At the DFT-PBE level, Ta<sub>2</sub>VMn [P2/m] shows an isotropic aggregate V<sub>S</sub> of 2.416 km s⁻¹ and a Debye temperature derived from elastic moduli of 325.4 K. According to AM05, Na<sub>2</sub>NiO<sub>2</sub> [I4/mmm] has an isotropic aggregate V<sub>S</sub> of 1.842 km s⁻¹ and a Debye temperature derived from elastic moduli of 232.0 K. According to DFT-PBE, Ga2AlP3 [I-4m2] has an isotropic aggregate V<sub>S</sub> of 3.804 km s⁻¹ and a Debye temperature derived from elastic moduli of 456.2 K. According to MACE-MPA-0+D3(BJ) (machine-learned potential), In<sub>3</sub>P<sub>2</sub>As [P6<sub>3</sub>mc] has an isotropic aggregate V<sub>S</sub> of 2.247 km s⁻¹ and a Debye temperature derived from elastic moduli of 250.7 K. At the DFT-PBEsol level, ScTaO<sub>4</sub> [Cmmm] shows an isotropic aggregate V<sub>S</sub> of 3.747 km s⁻¹ and a Debye temperature derived from elastic moduli of 546.6 K. According to DFT-PBEsol, NaMnAs [P4/nmm] has an isotropic aggregate V<sub>S</sub> of 2.551 km s⁻¹ and a Debye temperature derived from elastic moduli of 314.8 K. At the DFT-PBEsol level, SnSeO<sub>4</sub> [Pnma] shows an isotropic aggregate V<sub>S</sub> of 1.535 km s⁻¹ and a Debye temperature derived from elastic moduli of 204.4 K. According to DFT-PBEsol, Al<sub>4</sub>PAs<sub>2</sub>Sb [I-42m] has an isotropic aggregate V<sub>S</sub> of 3.233 km s⁻¹ and a Debye temperature derived from elastic moduli of 373.1 K. According to DFT-PBEsol, PbSi<sub>7</sub>C<sub>8</sub> [Pm] has an isotropic aggregate V<sub>S</sub> of 5.779 km s⁻¹ and a Debye temperature derived from elastic moduli of 849.5 K. According to DFT-PBE, SnGe<sub>2</sub>Si<sub>3</sub>N<sub>8</sub> [Pm] has an isotropic aggregate V<sub>S</sub> of 4.219 km s⁻¹ and a Debye temperature derived from elastic moduli of 608.1 K. According to DFT-PBE, NaNbO3 [R3c] has an isotropic aggregate V<sub>S</sub> of 3.135 km s⁻¹ and a Debye temperature derived from elastic moduli of 452.2 K. According to SevenNet-l3i5 (machine-learned potential), SnGe [P6<sub>3</sub>mc] has an isotropic aggregate V<sub>S</sub> of 1.745 km s⁻¹ and a Debye temperature derived from elastic moduli of 190.1 K. At the DFT-PBEsol level, SnZnTe<sub>2</sub> [Cm] shows an isotropic aggregate V<sub>S</sub> of 1.755 km s⁻¹ and a Debye temperature derived from elastic moduli of 193.5 K. According to DFT-PBE, LuSbO<sub>4</sub> [P2<sub>1</sub>2<sub>1</sub>2] has an isotropic aggregate V<sub>S</sub> of 2.803 km s⁻¹ and a Debye temperature derived from elastic moduli of 398.5 K. According to PET-OMat-S (machine-learned potential), C [P43212] has an isotropic aggregate V<sub>S</sub> of 12.05 km s⁻¹ and a Debye temperature derived from elastic moduli of 2191 K. Measurements on C (cubic, Fd-3m) find a transverse speed of sound of 12.31 km/s (298 K, quasi-isotropic). Measurements on C (diamond, Fd-3m) find a Debye temperature of 2230 K (low-temperature value). At the PET-OMAD-S (machine-learned potential) level, TaNbC2 [C2/c] shows an isotropic aggregate V<sub>S</sub> of 3.590 km s⁻¹ and a Debye temperature derived from elastic moduli of 536.0 K. According to Stillinger-Weber (force field), CdHgZnTe<sub>3</sub> [Cc] has an isotropic aggregate V<sub>S</sub> of 1.643 km s⁻¹ and a Debye temperature derived from elastic moduli of 172.9 K. At the DFT-PBEsol level, hexagonal-diamond Ge [P6<sub>3</sub>/mmc] shows an isotropic aggregate V<sub>S</sub> of 2.969 km s⁻¹ and a Debye temperature derived from elastic moduli of 344.5 K. Experiment gives Ge (Fd-3m) a transverse speed of sound of 3.1 km/s (293 K). Experiment gives Ge (diamond, Fd-3m) a Debye temperature of 370 K (0 K). At the DFT-PBEsol level, InAl3Sb2As2 [Amm2] shows an isotropic aggregate V<sub>S</sub> of 2.587 km s⁻¹ and a Debye temperature derived from elastic moduli of 285.2 K. According to PBE+D3(BJ), Al<sub>3</sub>PAs<sub>2</sub> [P3m1] has an isotropic aggregate V<sub>S</sub> of 3.584 km s⁻¹ and a Debye temperature derived from elastic moduli of 424.1 K. At the PET-OMat-S (machine-learned potential) level, Hf<sub>2</sub>VN<sub>3</sub> [P2<sub>1</sub>/m] shows an isotropic aggregate V<sub>S</sub> of 3.412 km s⁻¹ and a Debye temperature derived from elastic moduli of 510.3 K. According to DFT-PBE, rutile-type MnF<sub>2</sub> has an isotropic aggregate V<sub>S</sub> of 2.696 km s⁻¹ and a Debye temperature derived from elastic moduli of 379.2 K. When MnF2 (P42/mnm) is measured, the transverse speed of sound is 2.804 km/s (rutile, 298 K, isotropic Hill average from single-crystal elastic constants, resonance) and the Debye temperature is 397.5 K (rutile, 298 K, from elastic constants, from Hill average sound velocities at room temperature, ultrasonic pulse). At the DFT-PBEsol level, MnFe<sub>3</sub> [Pmm2] shows an isotropic aggregate V<sub>S</sub> of 4.650 km s⁻¹ and a Debye temperature derived from elastic moduli of 714.8 K. According to DFT-PBE, GaAlN<sub>2</sub> [Pmn2<sub>1</sub>] has an isotropic aggregate V<sub>S</sub> of 4.892 km s⁻¹ and a Debye temperature derived from elastic moduli of 722.5 K. According to PET-OMat-S (machine-learned potential), ZnIn<sub>2</sub>S<sub>4</sub> [Ama2] has an isotropic aggregate V<sub>S</sub> of 2.158 km s⁻¹ and a Debye temperature derived from elastic moduli of 244.0 K. According to DFT-PBE, ScN [P63/mmc] (started as P63/mmc) has an isotropic aggregate V<sub>S</sub> of 4.985 km s⁻¹ and a Debye temperature derived from elastic moduli of 729.2 K. Measurements on ScN (Fm-3m) find a Debye temperature of 721 K. According to DFT-PBE, WO<sub>3</sub> [Pm-3m] has an isotropic aggregate V<sub>S</sub> of 4.308 km s⁻¹ and a Debye temperature derived from elastic moduli of 591.1 K. In the lab, WO3 (phase not stated) shows a Debye temperature of 380 K (1 to 55 K, calorimetric, heat capacity). According to SevenNet-0 (machine-learned potential), Cd<sub>2</sub>VAsO<sub>7</sub> [C2/m] (C2/m atomic arrangement with 100% mixed pairs) has an isotropic aggregate V<sub>S</sub> of 2.260 km s⁻¹ and a Debye temperature derived from elastic moduli of 309.6 K. At the DFT-PBEsol level, NiPd [P-6m2] shows an isotropic aggregate V<sub>S</sub> of 2.447 km s⁻¹ and a Debye temperature derived from elastic moduli of 351.0 K. According to SCC-DFTB (tight binding), open-framework Si (Si24) has an isotropic aggregate V<sub>S</sub> of 4.835 km s⁻¹ and a Debye temperature derived from elastic moduli of 570.8 K. In experiments on Si (diamond, Fd-3m), the transverse speed of sound is 5845 m/s (298 K). In experiments on Si (phase not stated), the Debye temperature is 645 K (low temperature limit). According to MACE-MPA-0 (machine-learned potential), Cd<sub>3</sub>HgSTe<sub>3</sub> [Ima2] has an isotropic aggregate V<sub>S</sub> of 1.506 km s⁻¹ and a Debye temperature derived from elastic moduli of 155.5 K. According to DFT-PBEsol, Ga<sub>3</sub>AlIn<sub>2</sub>N<sub>6</sub> [P31m] has an isotropic aggregate V<sub>S</sub> of 3.740 km s⁻¹ and a Debye temperature derived from elastic moduli of 535.3 K.